Simulation summary

According to DFT-PBE, Au2PbS3 (space group No. 9) (+1% uniaxial strain along [010], other dimensions held) has a hole mass (harmonic mean over directions) of 0.371 m_e.

According to DFT-PBE, HfZr3O8 (space group No. 6) (+1.2% biaxial strain in the (001) plane) has a hole mass (harmonic mean over directions) of 2.541 m_e.

At the DFT-PBEsol level, BaPbSn2O6 (space group No. 123) (at 10 GPa) (remark: doubtful) shows a hole mass (harmonic mean over directions) of 1.354 m_e.

At the DFT-r2SCAN level, VHf2NbO8 (space group No. 82) (remark: doubtful) shows a hole mass (harmonic mean over directions) of 4.143 m_e and a largest spin moment on one atom of 1.496 μB.

At the DFT (LDA) level, Pb3SSeTe (space group No. 156) (remark: doubtful: the gap is so narrow that the bands may be inverted) shows a hole mass (harmonic mean over directions) of 0.089 m_e.

According to DFT-PBEsol, ScGa2AlO6 (space group No. 146) has a hole mass (harmonic mean over directions) of 2.028 m_e, a shear modulus (Hill average) of 95.39 GPa, a Young's modulus (Hill average) of 248.4 GPa, an elastic constant C11 of 374.4 GPa and an elastic constant C12 of 176.0 GPa.

According to PBEsol+D3(BJ), cotunnite-type CaF2 (-3% uniaxial strain along [010], other dimensions held) has a hole mass (harmonic mean over directions) of 2.232 m_e.

According to vdW-DF-cx, α-Si3N4 (space group P31c) (+2.4% biaxial strain in the (0001) plane, other dimensions held) has a hole mass (harmonic mean over directions) of 1.299 m_e.